C$_{20}$H$_{44}$N$_4$NiO$_4$P$_2$S$_4$ in P$\bar{1}$ / r2SCAN+rVV10 / mean net atomic charge of S from Bader analysis: -0.59 e
Ge1 V1 in P2$_1$3 / r²SCAN / shortest V–Ge distance: 2.45 Å
Mn1 Ni6 Rh5 in Immm / r²SCAN / ρλ along the worst axis: 10.0 ×10⁻¹⁶ Ω m² / degree of transport spin polarisation: 51 %
Ag1 O6 W1 Zn2 in P1 / r²SCAN / Ag 4d electron count per atom (filled states): 9.4 / occupied Ag 4d band centre relative to the VBM: -3.32 eV / Zn 3d electron count per atom (filled states): 9.9 / occupied Zn 3d band centre relative to the VBM: -5.18 eV / W 5d electron count per atom (filled states): 3.1 / occupied W 5d band centre relative to the VBM: -5.08 eV
Sc3Rh4Ga8 in Fm-3m / r²SCAN / plasma energy: 3.43 eV / root mean square (RMS) electron velocity on the Fermi surface: 4.61 ×10⁵ m/s / product of resistivity and mean free path: 20.2 ×10⁻¹⁶ Ω m²
Co1 Ti2 V1 in Fm$\bar{3}$m / r²SCAN / mean net atomic charge of Ti from Bader analysis: 1.04 e / mean net atomic charge of V from Bader analysis: -0.23 e / mean net atomic charge of Co from Bader analysis: -1.86 e
Ag1 Ga1 Mg2 Se4 in I$\bar{4}$2m / r2SCAN+rVV10 shifted to the HSE06 gap / ordinary refractive index at 589 nm: 2.51 / index of refraction along c at a wavelength of 589 nm: 2.46
O4 Ti1 V1 in P2/c / r2SCAN+U / saturation magnetization: 0.19 T
Tl2RaO2 in R-3m / r2SCAN+rVV10 / shortest Tl–O distance: 2.63 Å / shortest Ra–O distance: 2.75 Å
Li5 O5 Tc1 in C2/m / r2SCAN shifted to the HSE06 gap / long-wavelength refractive index: 2.18 / optical dielectric constant: 4.75 / n(589 nm): 2.02 / birefringence Δn at long wavelengths: 0.143 / Δn(589 nm): 0.828 / energy at which direct absorption first reaches 1 per micrometre: 1.78 eV
In2 La4 O1 in I4/mmm / r²SCAN / mean net atomic charge of La from Bader analysis: 1.32 e / mean net atomic charge of In from Bader analysis: -1.91 e / mean net atomic charge of O from Bader analysis: -1.45 e
Cr2 O6 Sn1 Sr1 in R3, 119Sn Mössbauer spectroscopy / r²SCAN / chemical isomer shift of tin relative to SnO$_2$ or CaSnO$_3$: 0.41 mm/s / quadrupole splitting ΔE$_Q$ of Sn: -0.46 mm/s / V$_{zz}$(Sn): 5.50 ×10²¹ V/m² / η$_Q$(Sn): 0.00
Mn2 O9 Pu1 Sr3 in C2/m / HSE / calculated E$_g$ (direct): 1.41 eV
KNa2UBr6 in R3 / r2SCAN+U / mean Bader atomic volume of potassium: 22.4 Å³ / mean Bader atomic volume of sodium: 10.0 Å³ / mean Bader atomic volume of uranium: 23.4 Å³ / mean Bader atomic volume of bromine: 44.9 Å³
Pd6 Si4 Sr1 in P$\bar{6}$m2 / r²SCAN / shortest Pd–Si distance: 2.44 Å / shortest Sr–Pd distance: 3.17 Å
B2 Mn1 O6 Sn1 in R$\bar{3}$ / GW (G0W0@r2SCAN) / calculated E$_g$ (direct): 4.82 eV / calculated E$_g$^SOC: 4.83 eV / spectral weight of the quasiparticle peak at the VBM: 0.77 / Z(CBM): 0.83
Ag1 Al1 Ca1 in P$\bar{6}$m2 / r²SCAN / shortest Ag–Al distance: 2.68 Å / shortest Ca–Al distance: 3.25 Å
Mn1 Ru1 Si2 Y1 in I$\bar{4}$m2 / r²SCAN / Y atomic magnetic moment μ(Y): -0.08 μ_B / Mn atomic magnetic moment μ(Mn): 2.99 μ_B / Si atomic magnetic moment μ(Si): -0.06 μ_B
BaMg11 in I41/amd / r²SCAN / unscreened free-electron (Drude) plasma energy: 3.11 eV / smallest principal value of unscreened ħω_p: 2.83 eV / lowest plasmon excitation energy: 9.97 eV / plasmonic figure of merit −ε′/ε″ at 633 nm: 1.5 / percentage of solar radiation absorbed by an opaque slab: 20 % / visible transmittance T$_{vis}$ at a film thickness of 10 nm: 23 %
LiAg2Al in Fm-3m / r²SCAN / real part of the dielectric constant at a wavelength of 633 nm: -13 / imaginary relative permittivity (2nk) at 633 nm: 2.1
B6 Ba7 Ga1 O18 in R$\bar{3}$ / r²SCAN / 5d-projected local density of states at the Fermi level per eV per barium atom: 0.048 / 4s-projected local density of states at the Fermi level per eV per gallium atom: 0.006 / 4p-projected local density of states at the Fermi level per eV per gallium atom: 0.009 / 2p-projected local density of states at the Fermi level per eV per boron atom: 0.004 / 2p-projected local density of states at the Fermi level per eV per oxygen atom: 0.65
C$_{13}$H$_8$CuN$_4$O$_6$ in P$\bar{1}$ / r2SCAN+rVV10 / mean Bader atomic volume of copper: 10.2 Å³ / mean Bader atomic volume of carbon: 8.1 Å³ / mean Bader atomic volume of oxygen: 16.7 Å³ / mean Bader atomic volume of nitrogen: 13.6 Å³ / mean Bader atomic volume of hydrogen: 4.4 Å³
As1 Br12 La7 in R$\bar{3}$ / r2SCAN+rVV10 / 5d-projected local density of states at the Fermi level per eV per lanthanum atom: 0.57 / 4f-projected local density of states at the Fermi level per eV per lanthanum atom: 0.082 / 4s-projected local density of states at the Fermi level per eV per arsenic atom: 0.00 / 4p-projected local density of states at the Fermi level per eV per arsenic atom: 0.020 / 4p-projected local density of states at the Fermi level per eV per bromine atom: 0.032
Ir4 Mn1 Sc3 in P4/mmm / r²SCAN / Fermi-level DOS including spin-orbit effects: 0.34 per eV per atom / cohesive energy E$_c$ including the spin-orbit interaction: 6.01 eV per atom
Mo1 Ta3 in P2$_1$/m / r²SCAN / hyperbolic bandwidth: 0.00 eV / average interband ε₂ between 800 and 2500 nm: 44
Hf3 Ni6 P5 in Pmmn / r²SCAN / formation energy from the elements: -0.95 eV per atom
Ca3 Ga2 in Immm / r²SCAN / R at λ = 450 nm: 53 % / R at λ = 550 nm: 58 % / R at λ = 633 nm: 56 % / R at λ = 650 nm: 57 %
Cs6H2Br3Cl in C2/m / r2SCAN+rVV10 / Cl 3p electron count per atom (filled states): 5.8 / occupied Cl 3p band centre relative to the VBM: -2.54 eV
S2 Sb1 in P2$_1$ / r2SCAN+rVV10 / Sb 5s electron count per atom (filled states): 1.8 / occupied Sb 5s band centre relative to the VBM: -8.31 eV / Sb 5p electron count per atom (filled states): 2.4 / S 3p electron count per atom (filled states): 4.5 / occupied S 3p band centre relative to the VBM: -3.04 eV
Ca3 Cu4 Mg2 in C2/m / r²SCAN / V$_{zz}$(Mg): 2.23 ×10²¹ V/m² / η$_Q$(Mg): 0.15 / absolute value of the nuclear quadrupole coupling constant of magnesium: 10.7 MHz / highest-frequency Mg NQR line: 3.20 MHz
MgHPO$_3$·6H$_2$O in R3 / r2SCAN + SOC / spin splitting of the valence band: 0.00 meV / spin-orbit-induced spin splitting in the conduction band: 0.00 meV
Mg1 Si2 Sr1 in Pnma / r²SCAN (remark: metallic, and in good metals electrons carry most of the heat) / K/G: 1.26 / longitudinal elastic wave velocity (v$_l$): 6.17 km s⁻¹ / transverse wave speed c$_T$: 3.84 km s⁻¹ / mean sound velocity v$_m$: 4.23 km s⁻¹ / Debye temperature: 444 K / theoretical minimum κ$_L$: 0.96 W/mK